Computed values

r²SCAN+rVV10 gives MgAu2 (Pnma, #62) a plasma frequency along the a axis of 6.73 eV, a b-axis plasma frequency of 7.17 eV, an ωp,c of 6.90 eV and an ωp (maximum over directions) of 7.17 eV.

r²SCAN gives Sc4TaN5 (C2/m, #12) a line resistivity at 8 nm linewidth and 300 K (square cross-section, r2SCAN) of 34.6 μΩ cm.